First-principles data

- RbTlSn₂Se₆ [P1, no. 1]: HSE06 hybrid DFT calculated smallest direct gap 1.94 eV